With r²SCAN, we obtain for Sr3N2 (tristrontium dinitride) [C2/m] an electron mass parallel to the a-axis of 0.25 m_0, an electron mass parallel to the b-axis of 0.28 m_0 and an out-of-plane (⊥ ab) electron effective mass m* of 0.30 m_0.
Calculations on HfHg3Se2Cl6 [P2_1/c] with r²SCAN+rVV10 yield an electron mass parallel to the b-axis of 0.83 m_0, a me* at 2° from c of 0.91 m_0 and an electron effective mass at 2° from the normal to the bc plane of 1.2 m_0.
Calculations on Ni2Ag5F12 [C2/m] with r²SCAN+U yield an electron mass parallel to the b-axis of 1.2 m_0, a me* at 16° from c of 13 m_0 and an electron effective mass at 16° from the normal to the bc plane of 38 m_0.
With r²SCAN+rVV10, we obtain for PuSc2Cs3S6 [C2/m] an electron effective mass at 7° from the a axis of 2.2 m_0, an electron mass parallel to the b-axis of 2.5 m_0 and a me* (7° from c*) of 3.6 m_0.
Calculations on PtNi3Tl2S6 [P-3m1] with r²SCAN yield an ab-plane effective electron mass of 0.50 m_0 and an electron effective mass me* along the c direction of 1.2 m_0.
Calculations on PuO2Cl2 [Pnma] with r²SCAN yield an electron mass parallel to the b-axis of 13 m_0.
Calculations on PuAlBa2S5 [Cmc2_1] with r²SCAN+rVV10 yield an electron mass parallel to the a-axis of 3.9 m_0 and an electron effective mass me* along the c direction of 35 m_0.
Calculations on AgV2P4O14 [P-1] with r²SCAN+U yield an electron effective mass at 3° from the a axis of 3.5 m_0 and an electron effective mass at 12° from [011] of 17 m_0.
Calculations on ScGdBr6 [C2] with r²SCAN+rVV10 yield an electron mass parallel to the b-axis of 42 m_0 and an electron effective mass at 3° from the normal to the bc plane of 50 m_0.
Calculations on ZrMnO3 [R-3] with r²SCAN+U yield an ab-plane effective electron mass of 2.2 m_0 and an electron effective mass me* along the c direction of 4.7 m_0.
Calculations on Na2CaUO4 [P2/m] with r²SCAN+U yield a me* at 4° from c of 2.5 m_0, an electron mass parallel to the b-axis of 5.2 m_0 and an electron effective mass at 4° from the normal to the bc plane of 17 m_0.
With r²SCAN+U, we obtain for VBa3O5 [I4/mcm] an ab-plane effective electron mass of 5.4 m_0 and an electron effective mass me* along the c direction of 8.5 m_0.
With r²SCAN+U, we obtain for coffinite (uranous silicate) an ab-plane effective electron mass of 8.4 m_0 and an electron effective mass me* along the c direction of 38 m_0.
With r²SCAN, we obtain for InSeO3F [P2_1/m] an electron mass parallel to the b-axis of 0.41 m_0, an electron effective mass at 10° from [10−1] of 0.53 m_0 and an electron effective mass at 12° from [101] of 1.4 m_0.
With r²SCAN+rVV10, we obtain for LaTeBr [Pnma] an electron mass parallel to the b-axis of 0.47 m_0, an electron mass parallel to the a-axis of 0.56 m_0 and an electron effective mass me* along the c direction of 0.70 m_0.
With r²SCAN+rVV10, we obtain for C22H34N2Ni2O20 [P-1] an electron effective mass at 4° from the a axis of 6.7 m_0, an electron effective mass at 17° from [01−1] of 9.8 m_0 and a me* (19° from c*) of 19 m_0.